First-principles data

Crystal, Space group, Method, Remark, Energy relative to the composition-weighted average of MgGeP2 and MgGeAs2 in their I-42d forms [meV atom⁻¹]
MgGeAsP, "I212121, orthorhombic", LAK, doubtful: it includes the strain energy of another functional's geometry, 6.942